Computed values

## ScAl2N3 (space group P-6m2), neutral N monovacancy (V_N) (next to 3 Al and 2 Sc), 48 atoms/cell
HSE06 results
remark: doubtful
M_tot per cell: 0.500 μB
maximum atom-resolved spin moment: 0.028 μB

## Ni2B2ClF9 (space group P1), dopants close together
r2SCAN+rVV10 results
remark: not the ground state
M_tot per cell: 8 μB
maximum atom-resolved spin moment: 1.774 μB
energy of the pair relative to the two isolated defects: 0.780 eV

## LiCoC4O4 (space group P-43m), C-site B (B_C), doped with 12.5% boron
PBEsol results
M_tot per cell: 1.001 μB
maximum atom-resolved spin moment: 0.398 μB

## θ-aluminium oxide, Al-site Pb (Pb_Al) (4-fold site), site fraction 1/16
PBEsol results
remark: doubtful: the cell isn't fully relaxed
M_tot per cell: 0.999 μB
maximum atom-resolved spin moment: 0.177 μB

## NdSeF (space group P4/nmm), neutral Nd vacancy, 24-atom cell
PBEsol results
remark: doubtful
M_tot per cell: 18.45 μB
maximum atom-resolved spin moment: 2.905 μB

## YAgPd6O8 (space group Pm-3), O-site N (N_O), site fraction 1/16
r2SCAN results
remark: doubtful: the moment doesn't fit the electron count, so bands are partly filled on this k-mesh
M_tot per cell: 1.15 μB
maximum atom-resolved spin moment: 0.436 μB

## Pb3O4 (lead tetroxide) (space group Pbam), Pb-site Br (Br_Pb) (site 2 of 2), site fraction 1/12
r2SCAN+rVV10 results
M_tot per cell: 0.995 μB
maximum atom-resolved spin moment: 0.178 μB

## orthorhombic beryllium silicon nitride (space group Pna21), Be-site In (In_Be), site fraction 1/8
r2SCAN results
M_tot per cell: 1 μB
maximum atom-resolved spin moment: 0.101 μB

## Ag2HgSiSe2Te2 (space group C2), Hg-site Al (Al_Hg), site fraction 1/4
B1WC results
remark: doubtful
M_tot per cell: 0.500 μB
maximum atom-resolved spin moment: 0.046 μB

## β-TaNO, Ta-site Lu (Lu_Ta), doped with 25% lutetium
r2SCAN+rVV10 results
remark: doubtful
M_tot per cell: 0.400 μB
maximum atom-resolved spin moment: 0.163 μB

## Al7NAs6 (space group R3), neutral As interstitial, 42-atom cell
WC results
remark: doubtful
M_tot per cell: 0.079 μB
maximum atom-resolved spin moment: 0.023 μB

## Sr2CoNbO6 (space group Fm-3m), Nb-site Hf (Hf_Nb), site fraction 1/4
r2SCAN+rVV10 results
remark: doubtful: the cells may be in different spin or electronic states, so their differences needn't come from the stated change
M_tot per cell: 17 μB
maximum atom-resolved spin moment: 3.195 μB

## LaFe3Ge2 (space group P63/mmc), neutral La-on-Fe antisite (La_Fe) (7-fold site), 36 atoms/cell
r2SCAN results
remark: doubtful
M_tot per cell: 39.39 μB

## Cd3HgS2Te2 (space group R3m), Bi substituting for Te (next to 1 Cd and 3 Hg), 1 in 8
r2SCAN results
remark: doubtful: the moment doesn't fit the electron count, so bands are partly filled on this k-mesh
M_tot per cell: 0.630 μB
maximum atom-resolved spin moment: 0.151 μB

## TiSn2PtSe8 (space group P3m1), neutral Sn monovacancy (V_Sn) (site 2 of 2), 36 atoms/cell
r2SCAN results
remark: doubtful: the moment doesn't fit the electron count, so bands are partly filled on this k-mesh
M_tot per cell: 1.375 μB
maximum atom-resolved spin moment: 0.286 μB

## MgP2 (space group Cmce), P-site Pb (Pb_P) (3-fold site), site fraction 1/48
PBEsol results
remark: doubtful
M_tot per cell: 0.500 μB
maximum atom-resolved spin moment: 0.067 μB

## γ-nickel(II) orthosilicate, O-site N (N_O), site fraction 1/16
r2SCAN results
M_tot per cell: 15 μB
maximum atom-resolved spin moment: 1.680 μB

## zinc blende indium(III) nitride, In-site Cr (Cr_In), site fraction 1/16
r2SCAN results
remark: doubtful: the moment doesn't fit the electron count, so bands are partly filled on this k-mesh
M_tot per cell: 2.037 μB
maximum atom-resolved spin moment: 1.776 μB

## Ba2BiTaO6 (space group R-3), Ba-site W (W_Ba), site fraction 1/6
r2SCAN+D3(BJ) results
M_tot per cell: 2 μB
maximum atom-resolved spin moment: 1.110 μB

## K3AuSe2 (space group R-3c), neutral K monovacancy (V_K), 24 atoms/cell
r2SCAN+D3(BJ) results
M_tot per cell: 1 μB
maximum atom-resolved spin moment: 0.086 μB

## RaCuB2O5 (space group C2), Cu-site Fe (Fe_Cu), site fraction 1/6
r2SCAN results
M_tot per cell: 9 μB
maximum atom-resolved spin moment: 3.529 μB

## MgCd2ZnSe4 (space group Pm), neutral H interstitial, 32-atom cell
r2SCAN results
M_tot per cell: 1 μB
maximum atom-resolved spin moment: 0.158 μB

## 2H-SiC (space group P63mc), V substituting for Si, 1 in 18
WC results
M_tot per cell: 1 μB
maximum atom-resolved spin moment: 0.717 μB

## CuBC4N4 (space group P-43m), Co substituting for B, 1 in 4
r2SCAN results
M_tot per cell: 2 μB
maximum atom-resolved spin moment: 1.199 μB

## post-perovskite magnesium metasilicate, Mg-site Re (Re_Mg), doped with 16.7% rhenium
PBEsol results
M_tot per cell: 1 μB
maximum atom-resolved spin moment: 0.573 μB

## L12 MnNi3 (space group Pm-3m), Mo substituting for Ni, 16.7% Mo
r2SCAN+rVV10 results
remark: doubtful
M_tot per cell: 7.394 μB
maximum atom-resolved spin moment: 3.313 μB

## As2Se3 (arsenic(III) selenide) (space group C2/m), As-site Re (Re_As) (6-fold site), site fraction 1/12
optB88-vdW results
M_tot per cell: 1.997 μB
maximum atom-resolved spin moment: 1.245 μB

## CdSnGeO5 (space group C2/c), neutral Sn vacancy, 32-atom cell
r2SCAN results
M_tot per cell: 4 μB
maximum atom-resolved spin moment: 0.905 μB

## betaII-lithium manganese orthosilicate, neutral O monovacancy (V_O) (site 1 of 3), 32 atoms/cell
HLE16 results
M_tot per cell: 20 μB
maximum atom-resolved spin moment: 4.634 μB

## Cs2TeCl4I2 (space group I4/m), neutral Te-on-I antisite, 36-atom cell
PBEsol results
M_tot per cell: 1 μB
maximum atom-resolved spin moment: 0.534 μB

## Ba2LuIrO6 (space group Fm-3m), neutral Lu-on-Ba antisite (Lu_Ba), 30 atoms/cell
HSEsol results
M_tot per cell: 5 μB
maximum atom-resolved spin moment: 0.983 μB

## CaMo2O4 (space group Imma), Cr substituting for Mo, 1 in 8
PBEsol results
remark: doubtful
M_tot per cell: 0.206 μB
maximum atom-resolved spin moment: 2.389 μB